Simulation summary

r²SCAN gives an O atom (bonded to 2 In and 1 Ga; 3.93 Å from the defect) at interstitial H (charge -1; as H on metal; nearest metals In at 1.8 Å, In at 2.1 Å, In at 3.1 Å, In at 3.5 Å and In at 3.7 Å) in amorphous In-Ga oxide (In:Ga = 3:1) (remark: such values missed their lab check; a learned potential made the glass; usually not the lowest form at this charge) an oxygen-17 quadrupolar coupling C_Q of 4.81 MHz and a quadrupolar asymmetry parameter η_Q of 0.83.
a mean-field microkinetic model on optB88-vdW//rev-vdW-DF2 (worse than guessing on published processes) predicts that the thermal ALD cycle MoCl5 → purge → SiH2Cl2 → purge for Mo3Si on the Si-terminated (110) surface of Mo3Si (doses: 10 Pa for 2 s then 100 Pa for 10 s, with 5 s purges) (remark: this model missed its lab check; some by-products' volatility is assumed; etching; that may be false, as this functional puts deposition too far uphill; the amount may depend on the film's assumed reach) has a net growth per cycle of molybdenum at a deposition temperature of 400 °C of -6.2 atoms/nm² and a net growth per cycle of silicon at a deposition temperature of 400 °C of -2.0 atoms/nm².
r²SCAN gives an In atom (neighbours O at 2.11, 2.14, 2.15, 2.21 and 2.48 Å; nearest metal Zn at 3.04 Å; 2.09 Å from the defect) at an O vacancy (charge +1; the missing O was bonded to 3 In and 1 Zn; nearest metals Zn at 1.8 Å, In at 2.1 Å, In at 2.2 Å, In at 2.8 Å and Zn at 3.0 Å) in amorphous In-Ga-Zn oxide (In:Ga:Zn = 5:1:3) (remark: not checked against measurements; a learned potential made the glass; it may ionize in a larger cell; this method's Ga and In couplings were 30 to 70% too small in two measured radicals; the isotropic part lacks core polarization; this form is never the stable one in HSE06) an A_iso(¹¹⁵In) of 1478 MHz, a smallest-magnitude principal value of the ¹¹⁵In hyperfine tensor of 1443 MHz, a ¹¹⁵In hyperfine coupling tensor principal component (intermediate in magnitude) of 1446 MHz and a principal ¹¹⁵In hyperfine coupling constant of greatest magnitude of 1545 MHz.
ωB97M(2) with measured sublimation enthalpies and rev-vdW-DF2's formation energy of the solid predicts that the reaction Ir(EtCp)(cod)(g) + AlH3(N(CH3)3)(g) → IrAl(s) + cyclo[C(CHCH3)CHCHCHCH](g) + 5 C2H4(g) + HCN(g) + 2 H2(g) (cod: 1,5-cyclooctadiene) (remark: the same calculation in ωB97M-V missed its lab check) has a reaction enthalpy at 298 K of 4.07 eV.
HSE06 on r2SCAN geometries gives an O atom (bonded to 4 Zn at 1.93 to 2.05 Å) (the lower in coupling of 2 such) in gallium zinc oxide (amorphous, 1 Ga per 5 Zn) (pristine, quenched model 2) (remark: such values missed their lab check; a learned potential made the glass) an oxygen-17 quadrupolar coupling C_Q of -2.75 MHz.
transition-state theory on rev-vdW-DF2//r2SCAN+rVV10 gives the reaction [C4H12NSi]H* + MoO2Cl2 → [C4H12NSi]MoO2Cl* + HCl at a full inhibitor layer of bis(dimethylamino)dimethylsilane (bound by SiMe2(NMe2)2 + 2 H* → SiC4H13N* + C2H7N; 2.0 per nm²) on amorphous WO3 surface bearing 4.1 OH groups per square nanometer, a model of the native oxide on W metal (1.46 nm² periodic slab, gas held at 10 Pa) (remark: not checked against measurements; a product has no bond to the surface, and might desorb; from a constrained structure, not a true saddle; one patch of a glass that a learned potential made; other bonds change too; the reference layer relaxed to a lower form; with estimated vibrations) a log10(k_rev/s⁻¹) at 400 °C of 8.6.
HSE06 on r2SCAN geometries predicts that an In atom (bonded to 5 O and 1 H; to 6 O without the defect; 2.05 Å from the defect) at an O vacancy holding one H (charge +1; as H on metal; the missing O was bonded to 3 In and 1 Ga; nearest metals Ga at 1.8 Å, In at 2.3 Å, In at 2.4 Å, Ga at 3.2 Å and In at 3.3 Å) in indium gallium oxide (amorphous, 1 In per 1 Ga) (remark: such values missed their lab check, which had only other elements; a learned potential made the glass) has a ¹¹⁵In quadrupolar coupling constant C_Q of -178 MHz.
scalar-relativistic PBE0 predicts that a two-atom system of uncharged O and Kr in free space (most stable electronic state found, E = 0 for the dissociated atoms) (remark: not checked against measurements) has a pair potential V(r) at r = 0.45 Å of 824.9 eV, a pair potential V(r) at r = 0.5 Å of 612.2 eV, a pair potential V(r) at r = 0.6 Å of 357.2 eV, a pair potential V(r) at r = 0.7 Å of 214.3 eV, a pair potential V(r) at r = 0.8 Å of 126.6 eV and a pair potential V(r) at r = 0.9 Å of 73.69 eV.
transition-state theory on optB88-vdW//r2SCAN+rVV10 predicts that tetrakis(dimethylamido)hafnium adsorbed on a full inhibitor layer of acetylacetone (enol) (bound by Hacac → C5H7O2* + ½ H2; 3.3 per nm²), less one molecule per cell, on bare Mo(110) (1.54 nm² cell) (remark: not checked against measurements; with estimated vibrations) has an Arrhenius parameter E_a of molecular desorption at 250 °C of 0.88 eV, a base-10 logarithm of the rate constant for desorption of the intact molecule in s⁻¹ at 150 °C of 8.6, a base-10 logarithm of the rate constant for desorption of the intact molecule in s⁻¹ at 250 °C of 10.7 and a base-10 logarithm of the rate constant for desorption of the intact molecule in s⁻¹ at 350 °C of 12.0.
r2SCAN ΔSCF on HSE06 geometries predicts that a Si atom (bonded to 3 N at 1.79 to 2.07 Å; 3.5 Å from the defect's centre; 6.2 Å into the amorphous Si3N4 from the interface) at an N vacancy (charge -3; 4.6 Å into the amorphous Si3N4 from the interface) in a stack of SiO2-covered Si3N4 (remark: atoms' shifts narrowly missed their lab check; one small model of the interface; atoms move off their sites; the frozen core made Si's shifts 12% too large in test molecules; not converged with the cell's size) has a core-level shift (CLS) of Si 2p from its mean binding energy inside the pristine (defect-free) amorphous Si3N4 of -3.24 eV.
ωB97M-V//ωB97X-D3(BJ) gives the unimolecular decomposition NbCl3⁻ → Cl + NbCl2⁻ in vacuum (remark: not checked against measurements; a ground state's spin is unsure) a ΔE_diss(0 K) of 5.02 eV.
RPBE//r2SCAN+rVV10 predicts that the reaction SiH3CH3(g) → SiH2CH3* + H* (dissociative adsorption) at the two atoms of one dimer (bare Si and bare Si) on bare Si(001)-(2×1) surface, biaxial strain +3.0% (cell cross-section 2.51 nm² parallel to the surface) (remark: r2SCAN+rVV10 missed its lab check on barriers) has a barrier height referenced to the adsorbed state of 0.13 eV, a transition-state energy relative to the separated reactants of 0.17 eV, a reverse barrier of 1.91 eV and an overall activation energy, largest rise from any state to a later one of 0.17 eV.
r²SCAN predicts that a B–H defect pair (B_Si–H_i) in β-Si3N4 (total magnetic moment 1 μB for q = -1 and 0 μB for q = -2, metastable configuration at q = -1) (remark: it has rearranged away from the named sites; one charge is never the lowest (negative U); the pair isn't bound at some charges; such energies were too low in their lab check) has a vertical photoluminescence energy for electron capture at charge -1 of 2.52 eV, an E_abs for electron photoemission to the conduction band from q = -2 (vertical) of 4.06 eV, a vertical emission energy for radiative hole capture at charge state -2 of 0.93 eV and a vertical optical transition energy for hole ionization at q = -1 of 2.47 eV.
r²SCAN predicts that a Ga atom (neighbours O at 1.83, 1.85 and 1.86 Å; H at 1.60 Å; nearest metal Ga at 3.10 Å; 1.6 Å from the defect) at an O vacancy holding one H (charge +1; as H on metal; the missing O was bonded to 2 In and 1 Ga; nearest metals Ga at 1.8 Å, In at 2.2 Å, In at 2.4 Å, Ga at 3.4 Å and Zn at 3.5 Å) in a-InGaZnO (In:Ga:Zn = 3:1:2) (remark: not checked against measurements; a learned potential made the glass; without the cell's charged background, about 0.2 eV higher per unit of positive charge; with the core hole its sign may differ) has a Ga 1s binding energy shift without final-state effects, relative to the Ga average in the defect-free film of 0.63 eV and an initial-state Ga 1s core-level shift (CLS) from the same atom's binding energy in the pristine structure of 0.55 eV.
r²SCAN gives Al2O3 (space group R-3c, no. 167) (corundum-type, hydrostatic tensile loading) (remark: not checked against measurements; in r2SCAN an instability sets in before the peak) a first-peak true stress of the perfect crystal under hydrostatic tensile loading of 42.9 GPa, an average linear strain (engineering) at peak stress of 12 % and an ideal-strength-to-triaxial-modulus ratio σ_id/(3B) of 0.055.
GGA-PBEsol predicts that Cl in place of O in the a-SiO2 stack between W(110) electrodes, with an added 1.8 O/nm² (N = 8.8×10¹³ cm⁻², 2.2 Å from the electrode's outermost plane at interface 1, site with 1 Si and 2 W bonds) (remark: one site in one model; the defect moves or rebonds away from this site; only its sign was checked against measurements) has a shift of the metal/oxide barrier for electrons (positive toward higher effective work function) of 0.13 eV.